MnFe5Ge3 (space group P-31m)
functional: r2SCAN meta-GGA
remark: the magnetic order is undecided
maximum local magnetic moment: 3.43 μB
μ0M: 1.16 T
magnitude of the spin polarization at the Fermi level: 43 %
energy change from FM to the most stable non-FM ordering: -18 meV per magnetic atom

Bi2Ge3Te6 (space group R3m), neutral Ge vacancy defect, under germanium-rich conditions
functional: r²SCAN+rVV10
formation energy: -0.16 eV

Hg (space group R-3m), (10-11) surface
functional: r2SCAN meta-GGA
surface energy σ: 0.23 J m⁻²

Zr15ReO32 (space group P1)
functional: r2SCAN meta-GGA
E_form: -3.58 eV atom⁻¹

Zr6ON2 (space group Pnnm), face: (1 0 0)
functional: r2SCAN meta-GGA
surface energy γ of the (100) face with its energetically favored termination: 1.81 J m⁻²
work function of the most stable (100) termination: 4.01 eV

GeNa2S4Zn (space group I-4)
functional: r2SCAN meta-GGA
volume per atom: 22.7 Å³ per atom

BiCu3S3 (space group P2_12_12_1), (111) slab
functional: r²SCAN+rVV10
remark: perhaps lowered by a distortion
surface energy σ: 0.59 J m⁻²

Ga3In2P3S3 (space group Pmm2)
functional: r2SCAN meta-GGA
E_form: -0.60 eV atom⁻¹

F48In7KNb8 (space group R-3)
functional: r2SCAN meta-GGA
calculated band gap Eg: 3.06 eV

B35 FeGe
functional: r2SCAN meta-GGA
calculated density: 7.27 g/cm^3
E_hull (compound itself excluded from the hull): 58 meV/atom
E_coh per atom: 4.26 eV atom⁻¹
DOS at the Fermi level: 0.64 per eV per atom

CuS2Sc (space group Pnma)
functional: DD-r²SCANH with spin-orbit coupling
excess of the smallest direct bandgap over the fundamental bandgap at the DD-r2SCANH level: 0.21 eV

Ba2H4Pd (space group Pnma)
functional: r²SCAN+rVV10
volume per atom: 16.6 Å³ per atom

BeCd7Cu16S32Si8 (space group Cm), (110) slab
functional: r2SCAN meta-GGA
surface energy σ: 0.31 J m⁻²

NTi6 (space group P-31m)
functional: r2SCAN meta-GGA
average formation energy E_f for a vacancy set: 2.78 eV

CuHgInTe3 (space group Cm)
functional: HSE06 hybrid DFT
hole Fermi surface complexity factor (HSE06): 0.9
smallest principal hole effective mass (HSE06): 0.24 mₑ
maximum effective mass of holes over all directions with the HSE06 hybrid functional: 0.89 mₑ
min[E_VB1(k) − E_VB2(k)] for the top two valence bands near the VBM (HSE06): 0.02 eV
assured HSE06 complexity factor for holes: 0.9
assured hole DOS mass mdh calculated with the HSE06 hybrid functional: 0.36 mₑ

AlCo2Sc2 (space group Immm)
functional: r2SCAN meta-GGA
E_form: -0.37 eV atom⁻¹

Ag2SeSiTe2 (space group Imm2), (010) slab
functional: r²SCAN+rVV10
work function: 4.80 eV

TiGaSi (space group Cmcm)
functional: r2SCAN meta-GGA
E_form: -0.51 eV atom⁻¹

BaBiFMg (space group P4/nmm), (001) slab
functional: r²SCAN+rVV10
remark: may be polar
surface energy σ: 0.81 J m⁻²

ScCu4Sn (space group F-43m), (111) surface
functional: r2SCAN meta-GGA
F adsorption energy (r2SCAN): -1.328 eV

KSb2Se4 (space group P-1)
functional: DD-RSH-CAM with spin-orbit coupling
calculated band gap Eg: 1.68 eV

BaAg3F6 (space group Cmmm), (001) surface
functional: r2SCAN meta-GGA
surface energy σ: 0.29 J m⁻²

InNd2Te (space group Cmcm)
functional: r²SCAN+rVV10
remark: 4f moments left out
net magnetic moment μ: 0.00 μ_B/atom

α-GeN2Sr2, (001) slab
functional: r2SCAN meta-GGA
surface energy σ: 0.52 J m⁻²